DFT results

Task: estimate the LDA (VWN) result for CoCuW2P4 in P-3m1.
Answer: density of states N(E) averaged over approximately E_F ± 0.2 eV 0.445 states/eV per atom

Task: estimate the WC result for Ti2RhSi2 in P4/mbm.
Answer: density of states N(E) averaged over approximately E_F ± 0.2 eV 0.567 states/eV per atom

Q: What does vdW-DF3-opt2 give for the zirconium palladium antimonide Zr2PdSb3 in P-4m2?
A: The density of states N(E) averaged over approximately E_F ± 0.2 eV is 0.536 states/eV per atom.

Task: estimate the r²SCAN result for Y4Au3Cd intermetallic in P4/mmm.
Answer: density of states N(E) averaged over approximately E_F ± 0.2 eV 0.550 states/eV per atom

Q: What does HSE06 give for Ni3Sn intermetallic in I4/mmm (-3% biaxial strain in the (110) plane)?
A: The density of states N(E) averaged over approximately E_F ± 0.2 eV is 0.394 states/eV per atom, the average electron speed at the Fermi level is 6.905 10⁵ m/s, the strain energy per atom is 16.42 meV per atom and the average in-plane stress (tensile positive) is -5.877 GPa.

Task: estimate the r²SCAN result for NbCu2 in P6/mmm.
Answer: density of states N(E) averaged over approximately E_F ± 0.2 eV 0.298 states/eV per atom, average electron speed at the Fermi level 5.330 10⁵ m/s, polarization-averaged intraband plasma energy 4.838 eV, in-plane Drude plasma frequency 2.589 eV, c-axis unscreened plasma energy 7.537 eV and orientationally averaged ρλ figure of merit 16.06 10⁻¹⁶ Ω m²

Task: estimate the r²SCAN+SOC result for the hafnium tungsten zirconium carbide HfWZr2C4 in Pmmm.
Answer: density of states N(E) averaged over approximately E_F ± 0.2 eV 0.314 states/eV per atom

Task: estimate the LDA result for Fe2CuAl3 intermetallic in P4/mmm.
Answer: density of states N(E) averaged over approximately E_F ± 0.2 eV 0.835 states/eV per atom, DOS spin polarization near E_F -14.47 % and maximum site-projected spin moment 0.116 Bohr magnetons

Task: estimate the HSE06 result for LiAgZnIn intermetallic in F-43m.
Answer: density of states N(E) averaged over approximately E_F ± 0.2 eV 0.218 states/eV per atom, average electron speed at the Fermi level 14.46 10⁵ m/s, arithmetic mean of the Voigt and Reuss shear moduli 18.67 GPa, VRH Young's modulus 50.57 GPa, elastic tensor component C11 61.51 GPa and elastic tensor component C12 55.97 GPa

Q: What does TASK give for VFeCoGa intermetallic in F-43m (remark: doubtful)?
A: The density of states N(E) averaged over approximately E_F ± 0.2 eV is 0.826 states/eV per atom, the average electron speed at the Fermi level is 2.468 10⁵ m/s, the DOS spin polarization near E_F is -28.43 % and the maximum site-projected spin moment is 2.341 Bohr magnetons.

Task: estimate the HSE06 result for Cu3Zn2Sb in P-3m1.
Answer: density of states N(E) averaged over approximately E_F ± 0.2 eV 0.241 states/eV per atom, elastic tensor component C11 144.7 GPa, elastic tensor component C12 71.75 GPa, elastic tensor component C13 63.97 GPa, elastic tensor component C33 110.2 GPa and elastic tensor component C44 -4.56 GPa

Task: estimate the PBEsol+SOC result for FePt2Cu in P4/mmm.
Answer: density of states N(E) averaged over approximately E_F ± 0.2 eV 0.673 states/eV per atom, maximum site-projected spin moment 2.948 Bohr magnetons and max. abs. orbital moment on a single atom 0.066 Bohr magnetons

Q: What does MS-PBEl give for TaMoVCrC2 in P4mm (+2% uniaxial strain along [110], other dimensions held)?
A: The density of states N(E) averaged over approximately E_F ± 0.2 eV is 0.515 states/eV per atom, the strain energy per atom is 8.320 meV per atom and the applied uniaxial stress (σ > 0 for tension) is 11.34 GPa.

Q: What does AM05 give for Mo3Rh2Cu3 intermetallic in Amm2?
A: The density of states N(E) averaged over approximately E_F ± 0.2 eV is 1.081 states/eV per atom.

Task: estimate the rev-vdW-DF2 result for TaRu2Cu in I-4m2 (on the lattice of TaRu2Pt).
Answer: density of states N(E) averaged over approximately E_F ± 0.2 eV 1.476 states/eV per atom, average electron speed at the Fermi level 1.956 10⁵ m/s and maximum site-projected spin moment 0.027 Bohr magnetons

Q: What does r²SCAN give for MgRuGa intermetallic in Pmmm?
A: The density of states N(E) averaged over approximately E_F ± 0.2 eV is 0.548 states/eV per atom, the average electron speed at the Fermi level is 4.709 10⁵ m/s, the polarization-averaged intraband plasma energy is 5.177 eV and the orientationally averaged ρλ figure of merit is 12.49 10⁻¹⁶ Ω m².